Computed values

With HSE06-D3(BJ)//r2SCAN+rVV10 with a ωB97M-V cluster correction, we obtain for the etch step (*O)3SiCl + HF(g) + NH3(g) → (*O)3SiF + HCl(g) + NH3(g) (HF replacing Cl, with NH3 as the proton's relay) on α-cristobalite SiO2(101) with a surface chlorine density of 4.9 nm⁻² (periodic slab with a lateral area of 1.63 nm²) (remark: r2SCAN+rVV10 missed its lab check on barriers) an E_a (from the adsorbed state) of 0.25 eV, an energy of the transition state with respect to the infinitely separated reactants of -0.63 eV and an overall energy barrier (largest increase from any state to a subsequent one, including desorption) of 0.64 eV. Calculations on the third transition state in the aqueous cleavage of the Ga-O bond of Ga(OH)2(H2O)-OIn(OH)2(H2O) (a cluster model of an oxide of In, Ga, Zn or Sn, such as IGZO or ITO) by oxalic acid (3 further explicit waters, etchant at 1 mol/L, a path on which the metal first binds the new group; at this point: Ga-O breaks) with B3LYP-D4/C-PCM yield a Ga-O bond distance (bond to the leaving group) of 3.023 angstrom and an imaginary-mode frequency ν_i (magnitude) of 41 cm⁻¹. With r2SCAN with half a core hole, we obtain for an O atom (neighbours Ga at 1.84 Å (which has 4 O), Ga at 1.88 Å (5 O), In at 2.15 Å (6 O)) in amorphous In-Ga-Zn oxide (In:Ga:Zn = 1:3:2) (defect-free, quenched sample 3, 1 eV broadening, energy scale calibrated to ZnO's measured peak) (remark: not checked against measurements; a learned potential made the glass) an O K-edge absorption intensity at the top of peak 1 of 2 (as a cross section) of 1.05 Mb and a σ_peak (O K-edge, 2nd of 2 peaks) of 1.31 Mb. Calculations on the reaction RuO4 → RuO3* + O* at a full inhibitor layer of acetylacetone (enol) (bound by Hacac → C5H7O2* + ½ H2; 3.4 per nm²) on bare TiN(100) slab (surface cell area 1.78 nm², p = 10 Pa) with transition-state theory on optB88-vdW//r2SCAN+rVV10 (remark: not checked against measurements; each molecule is taken to wait as the bound ion; from a constrained structure, not a true saddle; its electronic state is in doubt; the adsorbed precursor is ionized, so this holds only at about one per cell; the rate leaves out the wait in a deeper state, so may be far too fast; the top may be a constrained point on the way into the layer; with estimated vibrations) yield a log10 of the net turnover frequency in s⁻¹ at 150 °C, neglecting competing reactions of -0.6, a log10 of the net turnover frequency in s⁻¹ at 250 °C, neglecting competing reactions of 1.8 and a log10 of the net turnover frequency in s⁻¹ at 350 °C, neglecting competing reactions of 3.3. With ωB97M-V without VV10//ωB97X-D3(BJ), we obtain for gaseous ZrCl2Br2 (name: dibromodichlorozirconium) a permanent dipole moment of 0.11 D. With r²SCAN, we obtain for the (111) surface plane of tantalum carbide (TaC) (Fm-3m, no. 225) (15.5 Å thick slab, stepped cut, 6.31 × 6.31 Å surface cell, γ = 60°, Ta atom 2.30 Å below the topmost atom on one of the two faces) a q_Bader of 1.70 e and a minimum Ta-C distance of 2.179 angstrom. With r2SCAN + dilute-defect thermodynamics, we obtain for titanium disilicide (TiSi2) (Cmcm, no. 63) (0.2 at.% Si-rich) (remark: this method missed its lab check on diffusion in compounds; a lower path may exist) an E_a^eff (V_Ti, a axis, 300 °C), formation + migration of 4.23 eV, an effective activation energy for divacancy-mediated diffusion along the a axis at 300 °C (formation + migration) of 3.73 eV and a Q_eff (E_f + E_m) for diffusion via Ti interstitials, ∥ a, 300 °C of 8.11 eV. Calculations on a freestanding HfO2 membrane with (111) faces and 5 cation layers, derived from the monoclinic P21/c polymorph (per face and per 49 Å² cell: 2 O exchanged, each for 2 F) with r2SCAN+rVV10 (remark: not checked against measurements; the k-mesh can miss a band edge) yield a bulk-referenced electron affinity (average of the two surfaces) of 3.99 eV. With r2SCAN+rVV10, we obtain for the reaction O-H* + Ir(acac)3 → O-Ir(acac)2* + Hacac (first ligand exchange) on hydroxylated α-Al2O3(0001), with 15.3 bridging OH per nm² (1.37 nm² cell) (remark: this method missed its lab check on barriers; a higher saddle may lie on the way) an overall energy barrier including desorption (largest rise from any state to a later one) of 2.94 eV. With r²SCAN, we obtain for an O atom (bonded to 1 In and 3 Zn; to 1 In and 2 Zn without the defect; 3.60 Å from the defect) at an O vacancy holding one H (charge -1; as H on metal; the missing O was bonded to 3 In and 1 Zn; nearest metals Zn at 1.8 Å, In at 2.2 Å, In at 2.7 Å, In at 2.8 Å and In at 3.4 Å) in a-In–Ga–Zn–O with cation ratio In:Ga:Zn = 2:1:1 (remark: not checked against measurements; a learned potential made the glass; it may ionize in a larger cell; metals trap two of the electrons, and in HSE06 such forms are almost never as stable as charge +1; without the cell's charged background, about 0.2 eV higher per unit of positive charge; with the core hole its sign may differ) an initial-state O 1s core-level shift (CLS) from the mean O binding energy in the defect-free film of -0.21 eV and an initial-state ΔBE(O 1s) vs. the same atom without the defect of 0.25 eV. Calculations on a free-standing (110) slab, 2.28 nm thick, of copper (Cu) (Fm-3m, no. 225) (thickness 18 ML, temperature 300 K, current direction [1-10]) with PBEsol on rescaled r2SCAN geometries (remark: not checked against measurements) yield a ballistic Landauer conductance per width of 34.5 G₀/nm, a ballistic Landauer conductance per cross-sectional area G/A of 1.18 ×10¹⁵ S/m², an area-normalized ballistic conductance relative to bulk of 0.997 and a bulk-normalized conductivity (CRTA, same τ as bulk) of 0.941. Calculations on the Pd_Si defect in diamond cubic silicon (charge -1, spin 1/2, about C1 symmetry, nucleus: Si with 3 Si at 2.34 to 2.37 Å and 1 Pd at 2.35 Å, 2.35 Å from the atom with the most spin) with DD-PBE0 on HSE06 geometries (remark: not the lowest state that a search found; the ground state is unsure; rough, as it's sensitive to the k-mesh; the isotropic part lacks core polarization) yield an isotropic ²⁹Si hyperfine parameter A_iso of -121 MHz and an anisotropic part b of the silicon-29 hyperfine interaction (where A∥ = a + 2b) of -18.2 MHz.